Computed values

PBEsol gives SnGe2Si3C2 in Cm an enthalpy of formation of 0.5 eV per atom.
r2SCAN+rVV10 predicts that a free-standing 2D crystal of HfMo2O8 in P-3m1 (number of layers: 2) has a ⟨dNN⟩ of 1.780 Å, a thickness between the outermost atoms of 12.77 Å and a mean interlayer distance of 5.870 Å.
HSE06 gives a Sn_In center in Mg3In in P63/mmc (1 of 12 replaced) (remark: doubtful) a substitution energy E_sub of -0.1 eV.
r2SCAN predicts that La4AgZn2Al in R-3m has a lattice parameter along the a axis of 5.351 Å, a lattice parameter c of 26.29 Å, a ρ of 6.277 g/cm^3, a ⟨dNN⟩ of 3.252 Å and a shortest interatomic distance of 3.225 Å.